At the r²SCAN level, NpSbTe [P4/nmm] shows a cell volume per atom of 29.4 A^3/atom.